Computed values

According to r²SCAN+rVV10 with HSE06 band edges, Al_{Mg} in MgCd4S5 (#160) has a trap level E_t − E_v (+1/0) of 2.35 eV and a trap depth E_c − E_t (+1/0) of 0.04 eV.
At the r²SCAN+rVV10 with HSE06 band edges level, V_{S} in GeSeS (#14) shows a ZPL for capture of a valence-band hole (initial charge state -1) of 1.96 eV, a reorganization energy for hole capture by the q = -1 defect of 0.48 eV, an average vibrational quantum for hole capture by a center of charge -1 of 23 meV, a lower limit of the Huang-Rhys parameter for hole capture at q = -1 of 21.1, a classical activation energy for non-radiative capture of a hole by the defect with charge -1 of 1.16 eV and a PL peak position for radiative hole capture by the -1 charge state of 1.48 eV.
At the RPA+ on r²SCAN's orbitals level, Ge migration by the interstitial mechanism in Ga2O3 (β-phase, charge +2) (remark: this method missed its lab check) shows a [0 1 0] migration barrier of 0.83 eV.
According to r²SCAN+rVV10, Au(SeO3)Cl (#2) has a heat of formation of -0.57 eV/atom.
At the DFT-r2SCAN level, a (110)-oriented surface of luzonite Ga3AlAs4 (terminated by GaAlAs2 over Ga2As2, from the bulk band edges) shows an ionization energy of 5.23 eV.
At the DFT-r2SCAN level, a (100)-oriented surface of SmOs4B4 (#86) (terminated by B over B and Os) shows an outward displacement of the outermost B atoms relative to the slab centre of -0.34 angstrom.
At the r²SCAN+rVV10 with HSE06 band edges level, Co on Ge's site in stannite Ag2CdGeSe4 (I-42m) shows a trap level E_t − E_v (+1/0) of 0.15 eV, a trap depth E_c − E_t (+1/0) of 0.72 eV, a trap level E_t − E_v (0/-1) of 0.51 eV and a trap depth E_c − E_t (0/-1) of 0.37 eV.
According to r²SCAN with HSE06 band edges, Zr_{Pr} in NaPrO2 (#141) (remark: further charges may be stable) has a number of unpaired electrons outside 4f shells in charge state +1 of 0.00 and a number of unpaired electrons outside 4f shells in charge state 0 of 1.
At the DFT-HSE06 level, Ni on Mg's site in Mg3HgTe4 (P-43m) shows a trap level E_t − E_v (0/-1) of 1.49 eV and a trap depth E_c − E_t (0/-1) of 0.50 eV.
At the DFT-r2SCAN level, dilute-limit Cu incorporation in Chevrel-phase BaMo6S8 (remark: it replaces Ba) shows an enthalpy of solution at saturation of 1.45 eV and a ΔV on adding the solute of -4.7 Å³ per solute atom.
According to r²SCAN+rVV10 with HSE06 band edges, V_{Cd} in HgCd3Te4 (#121) (2b site (0, 0, 0.5)) (remark: further charges may be stable) has a trap level E_t − E_v (+2/0) of 0.07 eV, a trap depth E_c − E_t (+2/0) of 1.07 eV, a trap level E_t − E_v (0/-2) of 0.38 eV and a trap depth E_c − E_t (0/-2) of 0.76 eV.
According to DFT-HSE06, a (02-21)-oriented surface of delafossite LaCuO2 (terminated by a half layer of La over O, from the bulk band edges) has a conduction band minimum below the vacuum level of 0.35 eV.
At the DFT-r2SCAN level, a (010)-oriented surface of Li3AuS2 (#72) (terminated by Li over S, from the bulk band edges) shows a conduction band minimum below the vacuum level of 1.74 eV.
According to r²SCAN with HSE06 band edges, S vacancy in chalcopyrite AgGaS2 (I-42d) (in the growth that favours it most) has a formation energy E_f of the defect with charge +2 for a Fermi level at the top of the valence band of 0.23 eV, a formation energy E_f of the defect with charge 0 for a Fermi level at the top of the valence band of 1.58 eV, a formation energy E_f of the defect with charge -1 for a Fermi level at the top of the valence band of 3.31 eV and a formation energy E_f of the defect with charge -2 for a Fermi level at the top of the valence band of 5.50 eV.
According to r²SCAN with HSE06 band edges, Cl_{O} in cubic Sc2O3 (#206) (at the allowed chemical potentials that minimize its formation energy) has a midgap formation energy of 0.43 eV.
According to DFT-r2SCAN, the interchange of one Ag atom and one Sn atom in YAgSn (#186) (charge: 0) has an antisite pair formation energy (nearby sites) of 1.88 eV.
At the r²SCAN with HSE06 band edges level, H_{i} in Bi2(SeO3)3 (#14) shows a trap level E_t − E_v (+1/-1) of 2.97 eV and a trap depth E_c − E_t (+1/-1) of 1.80 eV.
At the DFT-r2SCAN level, a (01-12)-oriented surface of NASICON-type AgSn2(PO4)3 (terminated by a half layer of AgO2 over PO2, from the bulk band edges) shows a conduction band minimum below the vacuum level of 4.80 eV.
At the r²SCAN+rVV10 with HSE06 band edges level, Mg_{Zn} in Mg3ZnTe4 (#215) (at the allowed chemical potentials that minimize its formation energy) (remark: Its formation energy is below zero at every Fermi level, so either the crystal takes up this defect in bulk, or a competing phase that would limit it isn't listed) shows a formation energy E_f of the defect with charge 0 for a Fermi level at the top of the valence band of -0.11 eV.
At the r²SCAN+rVV10 with HSE06 band edges level, V_{Se} in AgMgGaSe3 (#8) (Wyckoff site 2a, (x, y, z) = (0.5, 0, 0.72), atomic chemical potentials minimizing the defect formation energy) shows a midgap formation energy of 1.60 eV.
At the DFT-r2SCAN level, a (100)-oriented surface of Ca3Ni2O7 (#36) (terminated by O over Ca) shows a mean of the two principal surface stresses (tension positive) of 1.6 N/m.
According to DFT-HSE06, a (100)-oriented surface of beta-AgVO3 (#8) (terminated by a half layer of Ag over O and O, from the bulk band edges) has a conduction band minimum below the vacuum level of 4.43 eV.
According to r²SCAN with HSE06 band edges, Si_{Zn} in wurtzite-kesterite Cu2ZnSiS4 (remark: further charges may be stable) has a trap level E_t − E_v (+2/0) of 1.26 eV, a trap depth E_c − E_t (+2/0) of 1.79 eV, a trap level E_t − E_v (0/-2) of 2.51 eV, a trap depth E_c − E_t (0/-2) of 0.54 eV, a trap level E_t − E_v (-2/-3) of 2.76 eV and a trap depth E_c − E_t (-2/-3) of 0.29 eV.
At the DFT-HSE06 level, the Be_{Ga}-Ca_{Ga} complex in wurtzite GaN (remark: the host may rearrange around Be_Ga–Ca_Ga(+1); shallow levels aren't counted) shows a highest stable charge state of 1 e.
At the DFT-r2SCAN level, a random substitutional alloy of Fe3B0.25C0.75 (#62) shows a mean absolute spin magnetic moment within Fe atomic spheres of 2.42 μ_B, a mean absolute spin magnetic moment within C atomic spheres of 0.17 μ_B and a mean absolute spin magnetic moment within B atomic spheres of 0.20 μ_B.
According to DFT-HSE06, V_{Se} in Zn2TeSe (#156) has a trap level E_t − E_v (+2/0) of 0.66 eV and a trap depth E_c − E_t (+2/0) of 0.84 eV.
At the r²SCAN+rVV10 level, ThS2Br2 (#2) shows an energy above the ground-state hull of 37 meV atom⁻¹, a cohesive energy of the solid of 4.76 eV/atom, a calculated density of 4.89 g/cm³ and a spin-orbit-corrected formation energy per atom of -1.662 eV/atom.
According to r²SCAN with HSE06 band edges, Sc2Se2S (#12) has a p-type doping limit above the VBM of 0.31 eV and an n-type Fermi-level limit below the conduction band edge of -0.42 eV.
According to DFT-r2SCAN, dilute-limit Mn incorporation in Sc5Si3 (#193) (remark: it replaces Si) has an enthalpy of solution at saturation of 0.67 eV, a ΔV on adding the solute of 4.1 Å³ per solute atom and a magnetic moment of the solute atom of 3.5 μ_B.
At the DFT-r2SCAN level, the (112) surface of CaPdIn4 (Cmcm) (ending in In over Pd) shows a mean of the two principal surface stresses (tension positive) of 0.9 N/m.
At the DFT-r2SCAN level, H_{i} diffusion in SnO2 (#136) (rutile, q = +1) shows a [0 0 1] migration barrier of 0.76 eV and an upper-bound migration barrier for 3D percolation of 1.40 eV.
According to r²SCAN with HSE06 band edges, Cd_{Ge} in β-NaFeO2-type CdGeN2 (equilibrated with the crystal's decomposition phases) (remark: further charges may be stable) has a formation energy E_f of the defect with charge -1 for a Fermi level at the top of the valence band of 6.44 eV and a formation energy E_f of the defect with charge -2 for a Fermi level at the top of the valence band of 8.24 eV.